Task: estimate the optB88-vdW on rev-vdW-DF2 geometries result for an ordered monolayer of the sulfonic acid C4H10O3S (R-SO3H → RSO3* + ½ H2, R = butyl) on bare TiN(100) (3.2 molecules per nm², 2 per cell) (remark: this kind of calculation missed its lab check; such changes were mostly too negative; noisy by about 0.05 eV).
Answer: change in work function on coating 0.89 eV

Q: What does r²SCAN give for an O atom (bonded to 1 In and 2 Ga; 2.98 Å from the defect) at an O vacancy (charge +2; the missing O was bonded to 1 In and 2 Ga; nearest metals Ga at 2.5 Å, In at 2.7 Å, In at 3.4 Å, Ga at 3.6 Å and Ga at 3.7 Å) in a-InGaO (In:Ga = 1:5) (remark: not checked against measurements; a learned potential made the glass; includes a lasting rearrangement of the glass; without the cell's charged background, about 0.2 eV higher per unit of positive charge; with the core hole its sign may differ)?
A: The initial-state O 1s binding-energy shift (relative to its element's mean in the defect-free film) is 0.07 eV and the initial-state O 1s binding-energy shift (relative to the same atom without the defect) is -0.12 eV.

Q: What does LAK on r2SCAN geometries give for a Ga atom (bonded to 4 O; 2.62 Å from the defect) at interstitial H (charge -1; as a hydroxyl; nearest metals Zn at 2.6 Å, In at 2.6 Å, Ga at 2.6 Å, Zn at 2.6 Å and Ga at 2.7 Å) in amorphous In-Ga-Zn-O (In:Ga:Zn = 5:1:3) (remark: such values missed their lab check; a learned potential made the glass; it may ionize in a larger cell; metals trap two of the electrons, and in HSE06 such forms are almost never as stable as charge +1; includes a lasting rearrangement of the glass)?
A: The quadrupole coupling C_Q of ⁷¹Ga is 10.1 MHz.

Task: estimate the result of a collision-limit estimate on ωB97M-V//PBE0-D3(BJ) for the gas-phase reaction LaCp2(hmds) → LaCp2 + hmds (hmds: bis(trimethylsilyl)amido) (remark: not checked against measurements).
Answer: log10 of an upper bound on the high-pressure rate constant in s⁻¹ (200 °C) -30.9, log10 of an upper bound on the high-pressure rate constant in s⁻¹ (300 °C) -21.5 and log10 of an upper bound on the high-pressure rate constant in s⁻¹ (400 °C) -15.0

Q: What does PBEsol on HSE06 geometries give for a La atom occupying a Hf lattice site neighboring a Zr atom occupying a Hf lattice site in monoclinic hafnium(IV) oxide [P2_1/c] (charge 0, spin 1/2, about C1 symmetry, nucleus: La with 7 O at 2.24 to 2.44 Å, part of the defect, 2.36 Å from the atom with the most spin)?
A: The net spin on the atom (in its Voronoi cell) is 0.028 electrons.

Task: estimate the LAK on r2SCAN geometries result for a Zn atom (bonded to 4 O; 3.44 Å from the defect) at an O vacancy with one H 2.4 Å away (charge -1; as H on metal; the missing O was bonded to 2 In and 2 Zn; the metals nearest to the vacant site are In at 1.8 Å, Zn at 2.2 Å, In at 2.4 Å, Zn at 2.4 Å and Zn at 3.5 Å) in a-InZnO (In:Zn = 1:2) (remark: such values missed their lab check; a learned potential made the glass; it may ionize in a larger cell; metals trap two of the electrons, and in HSE06 such forms are almost never as stable as charge +1).
Answer: quadrupole coupling C_Q of ⁶⁷Zn 16.1 MHz

Task: estimate the result of a mean-field microkinetic model on optB88-vdW//rev-vdW-DF2 (worse than guessing on published processes) for a thermal MoF6–Si3H8 ALD cycle for MoSi2 on the Mo/Si-terminated (110) face of tetragonal MoSi2 (doses: 10 Pa for 2 s then 100 Pa for 10 s, with 5 s purges) (remark: this model missed its lab check; some by-products' volatility is assumed; saturation is unsure, as dense layers rebuild the surface; self-limited growth; the amount may depend on the film's assumed reach).
Answer: net Mo growth per cycle (400 °C) 9.3 atoms/nm² and net Si growth per cycle (400 °C) 19 atoms/nm²

Task: estimate the r²SCAN result for an O vacancy holding one H (charge 0; as H on metal; the missing O was bonded to 3 Ga; nearest metals Ga at 2.2 Å, Ga at 2.3 Å, Ga at 2.4 Å, Ga at 2.7 Å and Zn at 3.0 Å) in a-GaZnO (Ga:Zn = 2:1) (remark: not checked against measurements; a learned potential made the glass; this form is never the stable one in HSE06).
Answer: standard deviation of the whole ESR pattern from In, Ga and H hyperfine splittings 116.5 mT, standard deviation of the whole ESR pattern from In, Ga and H hyperfine splittings (without the nucleus that adds most) 1.6 mT and participation ratio of the spin (as a share of a cell of about 170 atoms) 0.030